GGA-PBEsol predicts that a single Cu adatom on Cu(100) with a quarter monolayer of I (remark: the same calculation in r2SCAN+rVV10 missed its lab check on metal adatoms; the added element's arrangement is assumed) has an adsorption energy relative to the free atom (negative = bound) of -3.378 eV.
r2SCAN+rVV10 gives a lone Ag adatom on a single pseudomorphic Ag layer supported on Ru(0001) (remark: this method missed its lab check on metal adatoms; the added element's arrangement is assumed) an adsorption energy relative to the free atom (negative = bound) of -2.473 eV.